{"formula": "monoclinic InAlSnF6", "sg": "Cm", "xc": "r²SCAN+rVV10 and r²SCAN", "stiffness coefficient c11 [GPa]": 72.7, "stiffness coefficient c12 [GPa]": 47.1, "stiffness coefficient c13 [GPa]": 10.8, "stiffness coefficient c22 [GPa]": 41.0, "stiffness coefficient c23 [GPa]": 17.1, "stiffness coefficient c33 [GPa]": 24.4}
{"formula": "monoclinic Mn(IO3)2 (manganese(II) iodate)", "sg": "P21", "xc": "r²SCAN and HSE06", "stiffness coefficient c44 [GPa]": 25.3, "stiffness coefficient c55 [GPa]": 29.6, "stiffness coefficient c66 [GPa]": 17.2, "stiffness coefficient c15 [GPa]": 0.9, "stiffness coefficient c25 [GPa]": 0.2, "stiffness coefficient c35 [GPa]": -1.3}
{"formula": "monoclinic CaAl2SiO6", "sg": "Cc", "xc": "r2SCAN", "stiffness coefficient c11 [GPa]": 259, "stiffness coefficient c12 [GPa]": 91.3, "stiffness coefficient c13 [GPa]": 84.3, "stiffness coefficient c22 [GPa]": 261, "stiffness coefficient c23 [GPa]": 88.7, "stiffness coefficient c33 [GPa]": 283}
{"formula": "Al2GeTe", "sg": "I-42d", "xc": "r²SCAN+rVV10 and r²SCAN", "stiffness coefficient c11 [GPa]": 86.3, "stiffness coefficient c12 [GPa]": 43.0, "stiffness coefficient c13 [GPa]": 42.3, "stiffness coefficient c33 [GPa]": 89.9, "stiffness coefficient c44 [GPa]": 41.5, "stiffness coefficient c66 [GPa]": 42.1}
{"formula": "alpha-zinc borate phosphate", "xc": "r2SCAN", "stiffness coefficient c11 [GPa]": 192, "stiffness coefficient c12 [GPa]": 60.1, "stiffness coefficient c13 [GPa]": 87.9, "stiffness coefficient c22 [GPa]": 169, "stiffness coefficient c23 [GPa]": 57.8, "stiffness coefficient c33 [GPa]": 166}
{"formula": "monoclinic Gd3Y13O24", "sg": "C2", "xc": "r²SCAN and HSE06", "stiffness coefficient c44 [GPa]": 73.3, "stiffness coefficient c55 [GPa]": 53.8, "stiffness coefficient c66 [GPa]": 71.8, "stiffness coefficient c15 [GPa]": 0.3, "stiffness coefficient c25 [GPa]": 0.1, "stiffness coefficient c35 [GPa]": 0.3}
{"formula": "orthorhombic Ba2MgBiAs", "sg": "Cmc21", "xc": "r²SCAN+rVV10 and r²SCAN", "stiffness coefficient c11 [GPa]": 68.3, "stiffness coefficient c12 [GPa]": 22.3, "stiffness coefficient c13 [GPa]": 25.4, "stiffness coefficient c22 [GPa]": 52.7, "stiffness coefficient c23 [GPa]": 20.9, "stiffness coefficient c33 [GPa]": 57.0}
{"formula": "orthorhombic CdZnTeSe", "sg": "I212121", "xc": "r²SCAN+rVV10 and r²SCAN", "stiffness coefficient c11 [GPa]": 70.4, "stiffness coefficient c12 [GPa]": 45.8, "stiffness coefficient c13 [GPa]": 45.3, "stiffness coefficient c22 [GPa]": 71.2, "stiffness coefficient c23 [GPa]": 45.2, "stiffness coefficient c33 [GPa]": 65.7}
{"formula": "trigonal InVSbF6", "sg": "P3", "xc": "r²SCAN+U+rVV10 and HSE06", "stiffness coefficient c11 [GPa]": 69.6, "stiffness coefficient c12 [GPa]": 45.3, "stiffness coefficient c13 [GPa]": 13.9, "stiffness coefficient c33 [GPa]": 10.9, "stiffness coefficient c44 [GPa]": 15.1, "stiffness coefficient c14 [GPa]": -3.8}
{"formula": "monoclinic Ag2HgGeS4", "sg": "Pc", "xc": "r2SCAN", "stiffness coefficient c11 [GPa]": 93.7, "stiffness coefficient c12 [GPa]": 46.7, "stiffness coefficient c13 [GPa]": 42.1, "stiffness coefficient c22 [GPa]": 77.5, "stiffness coefficient c23 [GPa]": 47.2, "stiffness coefficient c33 [GPa]": 73.1}
{"formula": "monoclinic Ag2In2SeS3", "sg": "C2", "xc": "r²SCAN+rVV10 and r²SCAN", "stiffness coefficient c11 [GPa]": 77.9, "stiffness coefficient c12 [GPa]": 53.4, "stiffness coefficient c13 [GPa]": 47.2, "stiffness coefficient c22 [GPa]": 67.1, "stiffness coefficient c23 [GPa]": 53.9, "stiffness coefficient c33 [GPa]": 76.8}
{"formula": "monoclinic SeS (selenium monosulfide)", "sg": "C2", "xc": "r²SCAN+rVV10 and r²SCAN", "stiffness coefficient c46 [GPa]": -0.1}
{"formula": "Au2O3", "sg": "Fdd2", "xc": "r2SCAN", "stiffness coefficient c44 [GPa]": 48.3, "stiffness coefficient c55 [GPa]": 36.6, "stiffness coefficient c66 [GPa]": 66.2}
{"formula": "InAs3O9", "sg": "Cc", "xc": "r2SCAN", "stiffness coefficient c44 [GPa]": 28.5, "stiffness coefficient c55 [GPa]": 23.4, "stiffness coefficient c66 [GPa]": 36.3, "stiffness coefficient c15 [GPa]": -10.2, "stiffness coefficient c25 [GPa]": -2.2, "stiffness coefficient c35 [GPa]": -3.6}
{"formula": "Y3RuO7", "sg": "Amm2", "xc": "r²SCAN and HSE06", "stiffness coefficient c44 [GPa]": 87.9, "stiffness coefficient c55 [GPa]": 74.5, "stiffness coefficient c66 [GPa]": 107}
{"formula": "ZnBeTe2", "sg": "Cm", "xc": "r²SCAN+rVV10 and r²SCAN", "stiffness coefficient c11 [GPa]": 104, "stiffness coefficient c12 [GPa]": 28.3, "stiffness coefficient c13 [GPa]": 37.7, "stiffness coefficient c22 [GPa]": 101, "stiffness coefficient c23 [GPa]": 35.7, "stiffness coefficient c33 [GPa]": 96.9}
{"formula": "rhombohedral CaMg2WO6", "sg": "R3", "xc": "r2SCAN", "stiffness coefficient c15 [GPa]": 15.8}
{"formula": "Cu2HgSiTe3S", "sg": "Cm", "xc": "r²SCAN+rVV10 and r²SCAN", "stiffness coefficient c11 [GPa]": 90.2, "stiffness coefficient c12 [GPa]": 29.7, "stiffness coefficient c13 [GPa]": 51.0, "stiffness coefficient c22 [GPa]": 108, "stiffness coefficient c23 [GPa]": 50.5, "stiffness coefficient c33 [GPa]": 77.8}
{"formula": "monoclinic CaLaAl3O7", "sg": "P21", "xc": "r2SCAN", "stiffness coefficient c46 [GPa]": 3.6}
{"formula": "InAlSe3", "sg": "Cmc21", "xc": "r²SCAN+rVV10 and r²SCAN", "stiffness coefficient c44 [GPa]": 3.3, "stiffness coefficient c55 [GPa]": 24.7, "stiffness coefficient c66 [GPa]": 12.9}
{"formula": "chalcopyrite BeSiAs2", "sg": "I-42d", "xc": "r2SCAN", "stiffness coefficient c11 [GPa]": 147, "stiffness coefficient c12 [GPa]": 51.8, "stiffness coefficient c13 [GPa]": 52.4, "stiffness coefficient c33 [GPa]": 149, "stiffness coefficient c44 [GPa]": 77.9, "stiffness coefficient c66 [GPa]": 77.3}
{"formula": "Zn3InAlO6", "sg": "R3m", "xc": "r2SCAN", "stiffness coefficient c11 [GPa]": 248, "stiffness coefficient c12 [GPa]": 137, "stiffness coefficient c13 [GPa]": 122, "stiffness coefficient c33 [GPa]": 287, "stiffness coefficient c44 [GPa]": 49.0, "stiffness coefficient c14 [GPa]": -4.4}
{"formula": "rhombohedral Sc(H2PO4)3 (scandium dihydrogen phosphate)", "sg": "R3c", "xc": "r2SCAN", "stiffness coefficient c11 [GPa]": 71.5, "stiffness coefficient c12 [GPa]": 32.1, "stiffness coefficient c13 [GPa]": 42.0, "stiffness coefficient c33 [GPa]": 96.2, "stiffness coefficient c44 [GPa]": 38.6, "stiffness coefficient c14 [GPa]": -2.9}
{"formula": "SnGeO4", "sg": "I41md", "xc": "r2SCAN", "stiffness coefficient c11 [GPa]": 434, "stiffness coefficient c12 [GPa]": 6.0, "stiffness coefficient c13 [GPa]": 160, "stiffness coefficient c33 [GPa]": 514, "stiffness coefficient c44 [GPa]": 116, "stiffness coefficient c66 [GPa]": 39.0}